Computed values

Formula & Symmetry & Functional & Remark & Energy of mixing from BaInSnH and SrInSnH in the P3m1 structure [meV/atom] \\
\hline
BaSr2In3Sn3H3 & R3 & r2SCAN0 & doubtful: it includes the strain energy of another functional's geometry & 0.473 \\